HgZnGaBi2 (P2/m) was studied in PBE, where its ΔE_f equals 0.15 eV atom⁻¹.
Within PET-OMAD-S (machine-learned potential), IrSiZr (Pnma) is found to have a ΔE_f of -1.17 eV atom⁻¹.
GaLa2O6Sc (P4/mmm) was studied in PBE, where its ΔE_f equals -3.13 eV atom⁻¹.
Ni3Pd6Rh3Sc4 (P-6m2) was studied in PBE, where its ΔE_f equals -0.59 eV atom⁻¹.
Within r2SCAN, In4Te3S (Cmmm) (remark: doubtful: it includes the strain energy of another functional's geometry) is found to have a ΔE_f of -0.41 eV atom⁻¹.
In the lab, Co2Si (Pnma) shows a formation enthalpy of -117.2 kJ/mol (298 K). Within vdW-DF-cx, Co2Si (P63/mmc) (remark: doubtful: it includes the strain energy of another functional's geometry) is found to have a ΔE_f of -0.41 eV atom⁻¹.
Within PBE+U, Ga3KNiO6 (P-1) is found to have a ΔE_f of -1.98 eV atom⁻¹.
HfMoSe2Te2 (P3m1) was studied in r2SCAN+rVV10, where its ΔE_f equals -0.71 eV atom⁻¹.